aluminium trichloride in C2/m, #12, 2D sheet, 2-layer stack; rev-vdW-DF2; mh* (harmonic average over directions): 1.857 m_e